Calculated properties

Compound, Space group, expt., Theory, Formation energy [eV/atom]
CaHfTiPt2, I-4m2, -, r²SCAN, -0.9
Pd5Au6In, Cmmm, -, r²SCAN, -0.2
ZrIrSi, P-62m, -, r²SCAN, -1.2
MgTiAg2, Fm-3m, -, r²SCAN, 0.0
ErNi4P2, P42/mnm, -, r²SCAN, -0.9
GdRhI, P-3m1, -, r2SCAN+rVV10, -1.1
CuSO4, P21/m, "CuSO4 (chalcocyanite, Pnma): formation enthalpy -771.4 kJ/mol (298.15 K)", r2SCAN+U+rVV10, -1.2
Pd5Cu4Au4, I4/m, -, r²SCAN, -0.1
Sn(SO4)2, P21/c, "Sn(SO4)2 (phase not stated): formation enthalpy -393.4 kcal/mol (single crystal, 298 K)", r²SCAN, -1.4
C16H12CdCl2N4O2, C2/c, -, r2SCAN+rVV10, -0.3
C8H15NO6, P1, -, r2SCAN+rVV10, -0.6
Zr3Ni6As5, Pmmn, -, r²SCAN, -0.7
RbAg2VBr8, P-1, -, r2SCAN+rVV10, -0.9
LaNiPt2, R-3m, -, r²SCAN, -0.9
V2O3F3, P1, -, r2SCAN+U, -2.7
CmTaO4, P2/c, -, r²SCAN, -3.4
EuYPb6, P4/mmm, -, r²SCAN, -0.4
Sc4MgRu2Ga, R-3m, -, r²SCAN, -0.5
SbAsP2, R3m, -, r2SCAN+rVV10, 0.1
KLiBeH4, P21/m, -, r²SCAN, -0.4
C16H11ClN2OS2, P-1, -, r2SCAN+rVV10, 0.0
YScCS, R3m, -, r²SCAN, -1.5
Rb2TeCl2F4, I4/mmm, -, r2SCAN+rVV10, -2.3
Sc5Co4Cu, P4/mmm, -, r²SCAN, -0.3